Computed values

Within PBEsol, the copper indium aluminum telluride Cu2InAlTe4 (I-4) (uniaxial strain ∥ [110]: +2.4%) is found to have a lattice constant c of 11.97 Å, a density of 5.702 g/cm³, a mean distance to the nearest neighbour of 2.597 Å, a shortest distance from Te to its first shell of neighbours of 2.552 Å, a longest distance from Te to its first shell of neighbours of 2.811 Å and a mean transverse strain of -0.746 %.